Computed values

## BaTeSe3 (Pnma), (100) surface, ending in Te over 3 Se, from the bulk band edges
HSE results
electron affinity: 3.19 eV

## B19 PtTi(100), outermost layer PtTi, subsurface PtTi
r²SCAN results
surface formation energy: 1.93 J m⁻²

## AlTa₃C₂ MAX phase(0001), outermost layer Al, subsurface Ta
r²SCAN results
electron work function: 4.18 eV

## orpiment (As2S3) (P21/c), Pr on As's site, site 4e at 0.1 0.31 0.23, in the growth that favours it most
r2SCAN+rVV10 with HSE06 band edges results
remark: further charges may be stable
energy of formation for net charge +2 with the electron chemical potential at the VBM: -0.24 eV
energy of formation for net charge 0 with the electron chemical potential at the VBM: 1.22 eV
energy of formation for net charge -1 with the electron chemical potential at the VBM: 3.50 eV

## AlGaF₆ (R3̄), Si substituting for Al (SiAl)
r2SCAN with HSE06 band edges results
remark: further charges may be stable
number of unpaired spins in charge state +1: 0.00
number of unpaired spins in charge state 0: 1

## SnZn₂SiP₄(001) (I4̄), outermost layer a half layer of ZnSn, subsurface 2 P, from the bulk band edges
HSE results
ionization potential (IP): 4.96 eV

## Ba4In2Te2Se5 (P4/mbm), Sn on In's site
DD-RSH-CAM results
(+/0) CTL above the VBM: 1.80 eV
donor ionization energy (+/0): 1.28 eV
acceptor ionization energy (0/−): 1.96 eV
(0/−) CTL below the CBM: 1.12 eV

## InCdSbTe (R3m), Te vacancy (VTe)
HSE results
remark: further charges may be stable
(2+/0) CTL above the VBM: 0.52 eV
(2+/0) CTL below the CBM: 0.29 eV

## BeZnGe₂N₄ (I4̄), Al substituting for Zn (AlZn), in equilibrium with the phases into which the crystal would decompose
r2SCAN with HSE06 band edges results
formation energy (EF = Eg/2): 0.00 eV

## MnPt₀.₅Ir₀.₅ (P4/mmm), randomly mixed alloy
r²SCAN results
mean magnitude of ms(Mn) inside atomic spheres: 3.77 μ_B

## CuAlS1.25Se0.75 (I-42d), random alloy
HSE results
energy gap to the conduction band edge at the zone-boundary point k = (0, 0, 1): 3.08 eV

## m-ZrO₂, C substituting for Zr (CZr)
r2SCAN with HSE06 band edges results
remark: further charges may be stable
number of unpaired spins in charge state +4: 0.00
number of unpaired spins in charge state +1: 1
number of unpaired spins in charge state 0: 0.00
number of unpaired spins in charge state -2: 0.00
number of unpaired spins in charge state -3: 1

## Mo₆LaSe₄S₄(001) (P1), outermost layer a half layer of La, subsurface Se and MoSeS
r²SCAN results
electron work function: 4.60 eV

## La0.25Sc0.75VO4 (I41/amd), random alloy
HSE results
computed electronic band gap Eg with SOC included: 4.17 eV
computed Eg bowing factor: 0.57 eV

## BaMo₄O₁₆P₂ (I4̄2m), Cl substituting for O (ClO), site 8i at 0.14 0.14 0.22
r2SCAN with HSE06 band edges results
remark: further charges may be stable
(+/0) CTL above the VBM: 1.19 eV
donor ionization energy (+/0): 2.02 eV
acceptor ionization energy (0/−): 2.17 eV
(0/−) CTL below the CBM: 1.05 eV

## Ba3CaSi2 (Ibam), K on Ba's site, site 4a at 0 0 0.25
r2SCAN with HSE06 band edges results
acceptor ionization energy (0/−): 0.00 eV
(0/−) CTL below the CBM: 0.34 eV